Be₄CsSb₃ in P4/mmm, tetragonal / revTPSS / theoretical bandgap: 0.00 eV
Al₅GaN₅Sb in P3m1, trigonal, +2.25% isotropic strain within the (0001) plane / rev-vdW-DF2 / theoretical bandgap: 0.00 eV